Li4Cu2TaVS8 (P-4m2); r2SCAN; mass per unit volume 2.74 g/cm^3; energy relative to the most stable decomposition products 39 meV/atom; E_coh per atom 4.25 eV/atom